Relaxed structures from a DFT study of MoF6 adsorbed on bare β-Si3N4(0001)

They can include metastable forms and reference structures, such as a clean host or a free molecule. Learned potentials proposed many of the starting structures, and made any amorphous part.

A slab (F6H18MoN60Si45), relaxed in r2SCAN+rVV10 with the first 60 atoms held:
130
Lattice="13.1581 0 0 -6.5791 11.3953 0 0 0 28" pbc="T T F"
H 10.907 0.976 5
H 6.859 1.361 5
H 1.971 1.461 5
H 4.328 4.775 5
H 0.28 5.159 5
H 8.55 5.26 5
H -2.251 8.573 5
H 6.859 8.957 5
H 1.971 9.058 5
H 4.546 1.866 5.36
H -0.657 2.727 5.36
H 9.268 3.005 5.359
H -2.033 5.664 5.36
H 5.922 6.525 5.36
H 2.689 6.803 5.359
H 4.546 9.463 5.36
H -0.657 10.323 5.36
H -3.89 10.602 5.359
N 8.772 0 6.197
Si 10.487 0.212 6.197
Si 7.731 1.379 6.197
Si 1.52 2.207 6.197
N -0.203 2.392 6.197
N 4.609 2.426 6.197
N 8.752 2.779 6.197
N 2.193 3.798 6.197
Si 3.908 4.011 6.197
Si 1.152 5.177 6.197
Si 8.099 6.006 6.197
N -1.97 6.225 6.197
N 6.376 6.191 6.197
N 2.173 6.577 6.197
N -4.386 7.597 6.197
Si -2.672 7.809 6.197
Si 7.731 8.975 6.197
Si 1.52 9.804 6.197
N -0.203 9.989 6.197
N 4.609 10.023 6.197
N -4.406 10.375 6.197
N 4.386 0 7.649
N 10.985 1.02 7.649
N 1.97 1.372 7.649
N 6.782 1.406 7.649
Si 5.059 1.591 7.649
Si -1.152 2.42 7.649
Si 9.251 3.586 7.649
N -2.193 3.799 7.649
N 4.406 4.818 7.649
N 0.203 5.205 7.649
N 8.549 5.171 7.649
Si -1.52 5.389 7.649
Si 5.427 6.218 7.649
Si 2.672 7.384 7.649
N 4.386 7.597 7.649
N -2.173 8.617 7.649
N 1.97 8.969 7.649
N 6.782 9.003 7.649
Si 5.059 9.188 7.649
Si -1.152 10.017 7.649
Si -3.908 11.183 7.649
N 8.778 0.007 9.116
Si 10.516 0.191 9.108
Si 7.751 1.405 9.072
Si 1.486 2.209 9.072
N -0.232 2.366 9.108
N 4.654 2.415 9.114
N 8.736 2.826 9.112
N 2.193 3.8 9.121
Si 3.925 3.981 9.073
Si 1.168 5.207 9.073
Si 8.066 6.008 9.071
N -1.923 6.217 9.114
N 6.346 6.157 9.111
N 2.161 6.619 9.112
N -4.387 7.599 9.115
Si -2.656 7.782 9.072
Si 7.744 9.005 9.074
Si 1.496 9.812 9.07
N -0.23 9.954 9.109
N 4.652 10.013 9.107
N -4.42 10.42 9.114
N 6.819 1.327 10.545
N 2.028 1.44 10.544
N 4.33 4.826 10.544
N 0.241 5.14 10.55
N 8.598 5.245 10.547
N -2.262 8.628 10.545
N 6.809 8.921 10.542
N 2.026 9.037 10.538
N 10.928 1.021 10.579
Si 5.09 1.574 10.635
Si -1.176 2.409 10.626
Si 9.245 3.613 10.633
N -2.196 3.805 10.591
Si -1.496 5.381 10.637
Si 5.404 6.208 10.631
Si 2.669 7.416 10.631
N 4.384 7.595 10.584
Si 5.063 9.188 10.634
Si -1.165 9.998 10.634
Si -3.904 11.207 10.635
N -2.188 11.391 10.593
Si 7.967 1.445 11.795
Si 1.361 2.375 11.79
Si 3.892 3.777 11.8
Si 1.387 5.267 11.794
Si 7.905 6.162 11.793
Si -2.718 7.576 11.794
Si -5.221 9.07 11.797
Si 1.35 9.977 11.779
Si 10.544 0.076 11.984
N 4.65 2.389 12.038
N -0.217 2.453 12.009
N 8.733 2.834 12.026
N -1.943 6.197 12.039
N 6.324 6.172 12.038
N 2.188 6.63 12.037
N -0.234 9.95 12.026
N 4.67 10.011 12.018
N -4.4 10.422 12.036
N 2.2 11.39 12.242
N 2.219 3.811 12.265
N 8.762 7.603 12.26
F 10.98 0.998 13.304
F 10.938 3.48 13.966
F 9.111 1.965 15.03
F -0.357 2.109 15.146
Mo 10.953 2.097 15.118
F 11.004 0.387 15.743
F 10.857 3.001 16.684

A slab (F6H18MoN60Si45), relaxed in r2SCAN+rVV10 with the first 60 atoms held:
130
Lattice="13.1581 0 0 -6.5791 11.3953 0 0 0 28" pbc="T T F"
H 10.907 0.976 5
H 6.859 1.361 5
H 1.971 1.461 5
H 4.328 4.775 5
H 0.28 5.159 5
H 8.55 5.26 5
H -2.251 8.573 5
H 6.859 8.957 5
H 1.971 9.058 5
H 4.546 1.866 5.36
H -0.657 2.727 5.36
H 9.268 3.005 5.359
H -2.033 5.664 5.36
H 5.922 6.525 5.36
H 2.689 6.803 5.359
H 4.546 9.463 5.36
H -0.657 10.323 5.36
H -3.89 10.602 5.359
N 8.772 0 6.197
Si 10.487 0.212 6.197
Si 7.731 1.379 6.197
Si 1.52 2.207 6.197
N -0.203 2.392 6.197
N 4.609 2.426 6.197
N 8.752 2.779 6.197
N 2.193 3.798 6.197
Si 3.908 4.011 6.197
Si 1.152 5.177 6.197
Si 8.099 6.006 6.197
N -1.97 6.225 6.197
N 6.376 6.191 6.197
N 2.173 6.577 6.197
N -4.386 7.597 6.197
Si -2.672 7.809 6.197
Si 7.731 8.975 6.197
Si 1.52 9.804 6.197
N -0.203 9.989 6.197
N 4.609 10.023 6.197
N -4.406 10.375 6.197
N 4.386 0 7.649
N 10.985 1.02 7.649
N 1.97 1.372 7.649
N 6.782 1.406 7.649
Si 5.059 1.591 7.649
Si -1.152 2.42 7.649
Si 9.251 3.586 7.649
N -2.193 3.799 7.649
N 4.406 4.818 7.649
N 0.203 5.205 7.649
N 8.549 5.171 7.649
Si -1.52 5.389 7.649
Si 5.427 6.218 7.649
Si 2.672 7.384 7.649
N 4.386 7.597 7.649
N -2.173 8.617 7.649
N 1.97 8.969 7.649
N 6.782 9.003 7.649
Si 5.059 9.188 7.649
Si -1.152 10.017 7.649
Si -3.908 11.183 7.649
N 8.771 0 9.122
Si 10.502 0.183 9.071
Si 7.748 1.408 9.072
Si 1.488 2.204 9.074
N -0.235 2.358 9.114
N 4.653 2.418 9.111
N 8.739 2.824 9.114
N 2.192 3.797 9.116
Si 3.922 3.982 9.071
Si 1.168 5.204 9.072
Si 8.065 6.011 9.071
N -1.927 6.218 9.11
N 6.342 6.154 9.113
N 2.156 6.621 9.113
N 8.763 7.599 9.114
Si -2.666 7.784 9.07
Si 7.736 9.011 9.107
Si 1.485 9.803 9.073
N -0.234 9.957 9.112
N 4.647 10.012 9.109
N -4.419 10.418 9.108
N 10.894 1.039 10.543
N 6.814 1.337 10.544
N 2.026 1.435 10.543
N 4.317 4.823 10.548
N 0.238 5.122 10.544
N 8.597 5.243 10.545
N -2.259 8.63 10.538
N 4.389 0 10.582
Si 5.079 1.577 10.631
Si -1.175 2.413 10.634
Si 9.25 3.622 10.635
N -2.192 3.806 10.593
Si -1.496 5.387 10.635
Si 5.405 6.201 10.635
Si 2.666 7.409 10.637
N 4.381 7.592 10.59
N 2.006 9.034 10.551
N 6.811 8.951 10.58
Si 5.081 9.172 10.627
Si -1.179 9.999 10.631
Si -3.909 11.186 10.637
Si 7.941 1.482 11.799
Si 1.333 2.338 11.797
Si 3.868 3.766 11.795
Si 1.376 5.253 11.794
Si 7.919 6.181 11.792
Si -2.733 7.575 11.781
Si 1.324 9.961 11.797
Si 3.839 11.387 11.786
N -0.248 2.375 12.035
N 4.651 2.392 12.037
N 8.763 2.832 12.038
N -1.919 6.216 12.028
N 6.334 6.152 12.03
N 2.183 6.614 12.037
Si 7.825 9.091 11.981
N -0.257 9.976 12.038
N 4.572 9.988 12.007
N -4.416 10.428 12.02
N -4.383 7.603 12.241
N 8.748 0.015 12.265
N 2.191 3.787 12.261
F 6.806 8.988 13.307
F 6.48 11.318 14.307
F 4.627 9.664 14.994
Mo 6.45 9.766 15.249
F -4.873 9.826 15.45
F 6.504 7.984 15.598
F 6.212 10.413 16.925

A slab (F6H18MoN60Si45), relaxed in r2SCAN+rVV10 with the first 60 atoms held:
130
Lattice="13.1581 0 0 -6.5791 11.3953 0 0 0 28" pbc="T T F"
H 10.907 0.976 5
H 6.859 1.361 5
H 1.971 1.461 5
H 4.328 4.775 5
H 0.28 5.159 5
H 8.55 5.26 5
H -2.251 8.573 5
H 6.859 8.957 5
H 1.971 9.058 5
H 4.546 1.866 5.36
H -0.657 2.727 5.36
H 9.268 3.005 5.359
H -2.033 5.664 5.36
H 5.922 6.525 5.36
H 2.689 6.803 5.359
H 4.546 9.463 5.36
H -0.657 10.323 5.36
H -3.89 10.602 5.359
N 8.772 0 6.197
Si 10.487 0.212 6.197
Si 7.731 1.379 6.197
Si 1.52 2.207 6.197
N -0.203 2.392 6.197
N 4.609 2.426 6.197
N 8.752 2.779 6.197
N 2.193 3.798 6.197
Si 3.908 4.011 6.197
Si 1.152 5.177 6.197
Si 8.099 6.006 6.197
N -1.97 6.225 6.197
N 6.376 6.191 6.197
N 2.173 6.577 6.197
N -4.386 7.597 6.197
Si -2.672 7.809 6.197
Si 7.731 8.975 6.197
Si 1.52 9.804 6.197
N -0.203 9.989 6.197
N 4.609 10.023 6.197
N -4.406 10.375 6.197
N 4.386 0 7.649
N 10.985 1.02 7.649
N 1.97 1.372 7.649
N 6.782 1.406 7.649
Si 5.059 1.591 7.649
Si -1.152 2.42 7.649
Si 9.251 3.586 7.649
N -2.193 3.799 7.649
N 4.406 4.818 7.649
N 0.203 5.205 7.649
N 8.549 5.171 7.649
Si -1.52 5.389 7.649
Si 5.427 6.218 7.649
Si 2.672 7.384 7.649
N 4.386 7.597 7.649
N -2.173 8.617 7.649
N 1.97 8.969 7.649
N 6.782 9.003 7.649
Si 5.059 9.188 7.649
Si -1.152 10.017 7.649
Si -3.908 11.183 7.649
N 8.773 -0.001 9.122
Si 10.505 0.183 9.073
Si 7.748 1.407 9.071
Si 1.488 2.208 9.072
N -0.233 2.356 9.113
N 4.654 2.417 9.113
N 8.743 2.817 9.109
N 2.194 3.799 9.116
Si 3.927 3.985 9.075
Si 1.169 5.204 9.071
Si 8.065 5.993 9.107
N -1.922 6.214 9.113
N 6.345 6.158 9.108
N 2.159 6.619 9.111
N 8.775 7.589 9.114
Si -2.659 7.778 9.071
Si 7.749 8.992 9.07
Si 1.485 9.804 9.072
N -0.236 9.955 9.115
N 4.652 10.013 9.112
N -4.422 10.416 9.11
N 6.811 1.319 10.543
N 2.024 1.444 10.544
N 4.323 4.836 10.543
N 0.243 5.126 10.548
N -2.26 8.623 10.545
N 6.814 8.922 10.538
N 2.014 9.031 10.544
N 10.911 1.02 10.551
Si 5.077 1.575 10.634
Si -1.171 2.403 10.637
Si 9.253 3.614 10.627
N -2.186 3.797 10.591
N 8.58 5.222 10.58
Si -1.494 5.379 10.635
Si 5.426 6.216 10.636
Si 2.674 7.409 10.631
N 4.384 7.599 10.583
Si 5.088 9.173 10.632
Si -1.182 9.998 10.635
Si -3.918 11.204 10.635
N -2.2 11.392 10.593
Si 7.956 1.43 11.787
Si 1.342 2.364 11.794
Si 3.888 3.784 11.797
Si 1.384 5.265 11.795
Si -2.733 7.567 11.792
Si -5.194 9.04 11.782
Si 1.325 9.934 11.799
Si 3.869 11.36 11.797
N -0.24 2.382 12.037
N 4.646 2.396 12.035
N 8.801 2.764 12.007
Si 7.952 6.03 11.981
N -1.915 6.209 12.03
N 6.335 6.155 12.02
N 2.183 6.63 12.038
N -0.255 9.971 12.038
N 4.647 9.983 12.038
N -4.424 10.424 12.028
N 8.765 7.597 12.241
N 2.204 3.803 12.261
N 2.192 11.367 12.265
F 8.548 5.199 13.308
F 6.639 3.81 14.292
F 8.965 2.96 15.008
Mo 8.012 4.52 15.246
F 7.092 6.111 15.429
F 9.556 5.406 15.609
F 7.534 4.011 16.918

A slab (F6H18MoN60Si45), relaxed in r2SCAN+rVV10 with the first 60 atoms held:
130
Lattice="13.1581 0 0 -6.5791 11.3953 0 0 0 28" pbc="T T F"
H 10.907 0.976 5
H 6.859 1.361 5
H 1.971 1.461 5
H 4.328 4.775 5
H 0.28 5.159 5
H 8.55 5.26 5
H -2.251 8.573 5
H 6.859 8.957 5
H 1.971 9.058 5
H 4.546 1.866 5.36
H -0.657 2.727 5.36
H 9.268 3.005 5.359
H -2.033 5.664 5.36
H 5.922 6.525 5.36
H 2.689 6.803 5.359
H 4.546 9.463 5.36
H -0.657 10.323 5.36
H -3.89 10.602 5.359
N 8.772 0 6.197
Si 10.487 0.212 6.197
Si 7.731 1.379 6.197
Si 1.52 2.207 6.197
N -0.203 2.392 6.197
N 4.609 2.426 6.197
N 8.752 2.779 6.197
N 2.193 3.798 6.197
Si 3.908 4.011 6.197
Si 1.152 5.177 6.197
Si 8.099 6.006 6.197
N -1.97 6.225 6.197
N 6.376 6.191 6.197
N 2.173 6.577 6.197
N -4.386 7.597 6.197
Si -2.672 7.809 6.197
Si 7.731 8.975 6.197
Si 1.52 9.804 6.197
N -0.203 9.989 6.197
N 4.609 10.023 6.197
N -4.406 10.375 6.197
N 4.386 0 7.649
N 10.985 1.02 7.649
N 1.97 1.372 7.649
N 6.782 1.406 7.649
Si 5.059 1.591 7.649
Si -1.152 2.42 7.649
Si 9.251 3.586 7.649
N -2.193 3.799 7.649
N 4.406 4.818 7.649
N 0.203 5.205 7.649
N 8.549 5.171 7.649
Si -1.52 5.389 7.649
Si 5.427 6.218 7.649
Si 2.672 7.384 7.649
N 4.386 7.597 7.649
N -2.173 8.617 7.649
N 1.97 8.969 7.649
N 6.782 9.003 7.649
Si 5.059 9.188 7.649
Si -1.152 10.017 7.649
Si -3.908 11.183 7.649
Si 10.517 0.207 9.125
Si 7.727 1.396 9.129
Si 1.502 2.189 9.081
N -0.212 2.38 9.093
N 4.618 2.418 9.09
N 8.76 2.795 9.11
N 2.194 3.779 9.14
Si 3.916 3.996 9.073
Si 1.164 5.172 9.065
Si 8.076 6.022 9.107
N -1.931 6.227 9.118
N 6.361 6.179 9.094
N 2.179 6.552 9.07
Si -2.629 7.816 9.108
Si 7.709 9.028 9.106
Si 1.487 9.788 9.062
N -0.221 9.982 9.083
N 4.627 10.018 9.089
N -4.41 10.416 9.121
N -4.378 7.635 9.197
N 2.193 11.387 9.205
N 1.965 8.889 10.425
Si 9.309 3.673 10.499
N 4.361 4.829 10.532
N 0.245 5.15 10.539
N 4.362 7.553 10.54
N 11.028 1.026 10.582
N 2.042 1.405 10.551
N 6.762 1.422 10.565
Si 5.026 1.61 10.594
Si -1.115 2.434 10.617
N -2.168 3.813 10.585
N 8.567 5.209 10.567
Si -1.476 5.404 10.642
Si 5.44 6.223 10.618
Si 2.662 7.323 10.575
N -2.117 8.636 10.611
N 6.714 9.017 10.594
Si 4.935 9.146 10.584
Si -1.043 10.05 10.627
N -2.152 11.376 10.643
Si -3.883 11.169 10.654
Si 2.127 9.987 11.699
Si 1.411 2.381 11.793
F 8.792 2.902 11.817
Si 3.898 3.828 11.81
Si 1.371 5.258 11.805
Si -2.716 7.566 11.814
Si 7.94 8.988 11.789
N 3.996 9.948 11.812
N 0.236 10.328 11.836
Si 10.561 0.253 12.047
Si 7.265 0.599 11.982
N 4.547 2.378 12.009
N -0.163 2.531 11.99
Si 7.941 5.993 11.998
N 6.346 6.232 11.991
N 2.21 6.602 12.027
N -4.373 10.335 12.022
N -1.923 6.193 12.051
N 8.87 0.215 12.301
N 2.232 3.829 12.282
N 8.774 7.552 12.258
F 11.317 0.788 13.315
N 6.907 1.735 13.341
F 8.351 4.989 13.274
F 5.98 4.221 13.935
Mo 7.399 3.08 14.21
F 9.208 2.865 14.415
F 6.964 2.663 15.925

A slab (F6H18MoN60Si45), relaxed in r2SCAN+rVV10 with the first 60 atoms held:
130
Lattice="13.1581 0 0 -6.5791 11.3953 0 0 0 28" pbc="T T F"
H 10.907 0.976 5
H 6.859 1.361 5
H 1.971 1.461 5
H 4.328 4.775 5
H 0.28 5.159 5
H 8.55 5.26 5
H -2.251 8.573 5
H 6.859 8.957 5
H 1.971 9.058 5
H 4.546 1.866 5.36
H -0.657 2.727 5.36
H 9.268 3.005 5.359
H -2.033 5.664 5.36
H 5.922 6.525 5.36
H 2.689 6.803 5.359
H 4.546 9.463 5.36
H -0.657 10.323 5.36
H -3.89 10.602 5.359
N 8.772 0 6.197
Si 10.487 0.212 6.197
Si 7.731 1.379 6.197
Si 1.52 2.207 6.197
N -0.203 2.392 6.197
N 4.609 2.426 6.197
N 8.752 2.779 6.197
N 2.193 3.798 6.197
Si 3.908 4.011 6.197
Si 1.152 5.177 6.197
Si 8.099 6.006 6.197
N -1.97 6.225 6.197
N 6.376 6.191 6.197
N 2.173 6.577 6.197
N -4.386 7.597 6.197
Si -2.672 7.809 6.197
Si 7.731 8.975 6.197
Si 1.52 9.804 6.197
N -0.203 9.989 6.197
N 4.609 10.023 6.197
N -4.406 10.375 6.197
N 4.386 0 7.649
N 10.985 1.02 7.649
N 1.97 1.372 7.649
N 6.782 1.406 7.649
Si 5.059 1.591 7.649
Si -1.152 2.42 7.649
Si 9.251 3.586 7.649
N -2.193 3.799 7.649
N 4.406 4.818 7.649
N 0.203 5.205 7.649
N 8.549 5.171 7.649
Si -1.52 5.389 7.649
Si 5.427 6.218 7.649
Si 2.672 7.384 7.649
N 4.386 7.597 7.649
N -2.173 8.617 7.649
N 1.97 8.969 7.649
N 6.782 9.003 7.649
Si 5.059 9.188 7.649
Si -1.152 10.017 7.649
Si -3.908 11.183 7.649
N 8.779 0.007 9.116
Si 10.515 0.192 9.108
Si 7.75 1.405 9.074
Si 1.487 2.208 9.074
N -0.232 2.365 9.108
N 4.655 2.415 9.114
N 8.738 2.824 9.111
N 2.194 3.8 9.122
Si 3.925 3.98 9.073
Si 1.167 5.207 9.073
Si 8.066 6.008 9.072
N -1.925 6.217 9.113
N 6.345 6.159 9.112
N 2.161 6.619 9.112
N 8.77 7.599 9.116
Si -2.657 7.782 9.072
Si 7.745 9.007 9.073
Si 1.496 9.813 9.07
N -0.23 9.954 9.11
N 4.65 10.012 9.104
N -4.421 10.42 9.113
N 6.819 1.325 10.547
N 2.03 1.44 10.546
N 4.331 4.826 10.545
N 0.24 5.142 10.55
N 8.595 5.243 10.548
N -2.264 8.628 10.544
N 6.807 8.927 10.543
N 2.029 9.04 10.541
N 10.935 1.015 10.583
Si 5.089 1.573 10.635
Si -1.172 2.413 10.629
Si 9.246 3.612 10.632
N -2.197 3.805 10.588
Si -1.497 5.381 10.637
Si 5.405 6.206 10.632
Si 2.664 7.415 10.632
N 4.382 7.595 10.59
Si 5.062 9.185 10.621
Si -1.168 9.997 10.633
Si -3.904 11.208 10.635
N -2.189 11.391 10.591
Si 7.963 1.444 11.802
Si 1.364 2.373 11.796
Si 3.893 3.777 11.803
Si 1.384 5.264 11.798
Si 7.908 6.16 11.797
Si -2.716 7.577 11.795
Si -5.22 9.069 11.799
Si 1.343 9.976 11.782
Si 10.536 0.097 12.004
N 4.652 2.39 12.037
N -0.213 2.461 12.006
N 8.738 2.829 12.021
N -1.944 6.198 12.036
N 6.326 6.176 12.037
N 2.184 6.629 12.037
N -0.24 9.945 12.026
N 4.673 10.022 12.003
N -4.4 10.421 12.034
N 2.194 11.387 12.242
N 2.221 3.812 12.265
N 8.763 7.602 12.259
F 10.983 0.998 13.299
F 10.899 3.476 14.028
F 9.039 1.956 15.07
Mo 10.897 2.096 15.193
F -0.399 2.145 15.274
F 10.955 0.357 15.733
F 10.763 2.969 16.782

A slab (F6H18MoN60Si45), relaxed in r2SCAN+rVV10 with the first 60 atoms held:
130
Lattice="13.1581 0 0 -6.5791 11.3953 0 0 0 28" pbc="T T F"
H 10.907 0.976 5
H 6.859 1.361 5
H 1.971 1.461 5
H 4.328 4.775 5
H 0.28 5.159 5
H 8.55 5.26 5
H -2.251 8.573 5
H 6.859 8.957 5
H 1.971 9.058 5
H 4.546 1.866 5.36
H -0.657 2.727 5.36
H 9.268 3.005 5.359
H -2.033 5.664 5.36
H 5.922 6.525 5.36
H 2.689 6.803 5.359
H 4.546 9.463 5.36
H -0.657 10.323 5.36
H -3.89 10.602 5.359
N 8.772 0 6.197
Si 10.487 0.212 6.197
Si 7.731 1.379 6.197
Si 1.52 2.207 6.197
N -0.203 2.392 6.197
N 4.609 2.426 6.197
N 8.752 2.779 6.197
N 2.193 3.798 6.197
Si 3.908 4.011 6.197
Si 1.152 5.177 6.197
Si 8.099 6.006 6.197
N -1.97 6.225 6.197
N 6.376 6.191 6.197
N 2.173 6.577 6.197
N -4.386 7.597 6.197
Si -2.672 7.809 6.197
Si 7.731 8.975 6.197
Si 1.52 9.804 6.197
N -0.203 9.989 6.197
N 4.609 10.023 6.197
N -4.406 10.375 6.197
N 4.386 0 7.649
N 10.985 1.02 7.649
N 1.97 1.372 7.649
N 6.782 1.406 7.649
Si 5.059 1.591 7.649
Si -1.152 2.42 7.649
Si 9.251 3.586 7.649
N -2.193 3.799 7.649
N 4.406 4.818 7.649
N 0.203 5.205 7.649
N 8.549 5.171 7.649
Si -1.52 5.389 7.649
Si 5.427 6.218 7.649
Si 2.672 7.384 7.649
N 4.386 7.597 7.649
N -2.173 8.617 7.649
N 1.97 8.969 7.649
N 6.782 9.003 7.649
Si 5.059 9.188 7.649
Si -1.152 10.017 7.649
Si -3.908 11.183 7.649
Si 10.496 0.201 9.096
Si 7.75 1.394 9.063
Si 1.494 2.203 9.075
N -0.226 2.358 9.104
N 4.64 2.415 9.106
N 8.743 2.81 9.106
N 2.195 3.796 9.121
Si 3.921 3.985 9.072
Si 1.169 5.2 9.072
Si 8.067 6.007 9.074
N -1.927 6.216 9.108
N 6.342 6.163 9.116
N 2.171 6.61 9.108
N 8.765 7.598 9.118
Si -2.663 7.777 9.065
Si 7.743 9.011 9.098
Si 1.498 9.796 9.105
N -0.225 9.963 9.097
N 4.634 10.013 9.134
N -4.41 10.414 9.108
N 2.198 11.392 9.115
N 6.788 1.322 10.514
N 2.039 1.421 10.535
N 4.335 4.819 10.544
N 0.236 5.116 10.536
N 8.605 5.229 10.536
N -2.243 8.628 10.528
N 10.946 1.019 10.561
Si 5.073 1.587 10.621
Si -1.153 2.425 10.624
Si 9.254 3.606 10.624
N -2.191 3.8 10.583
Si -1.494 5.379 10.633
Si 5.42 6.189 10.647
Si 2.661 7.388 10.639
N 4.389 7.598 10.642
N 1.995 9.008 10.578
N 6.809 8.965 10.566
Si 5.098 9.146 10.585
Si -1.173 10.004 10.581
Si -3.915 11.174 10.646
N -2.186 11.39 10.604
Si 7.916 1.454 11.761
Si 1.364 2.323 11.8
Si 3.885 3.77 11.8
Si 1.374 5.209 11.791
Si 7.937 6.159 11.791
Si -2.712 7.572 11.779
Si 10.4 0.275 11.982
N -0.213 2.423 12.011
N 4.667 2.392 12.036
N 8.768 2.788 12.005
N 6.354 6.136 12.034
N -1.909 6.21 12.026
N 2.233 6.533 12.012
Si 7.84 9.065 11.97
Si 1.437 9.802 12.019
N -0.238 9.863 11.977
N -4.431 10.418 12.022
N 4.625 10.092 12.063
N 8.702 0.009 12.173
N -4.365 7.59 12.223
N 2.215 3.762 12.268
F 6.751 8.876 13.202
F 2.027 9.024 13.268
F 10.962 0.861 13.356
Mo 4.939 9.817 13.924
F 4.726 8.101 14.454
F 6.29 10.883 14.54
F 3.54 10.363 14.96
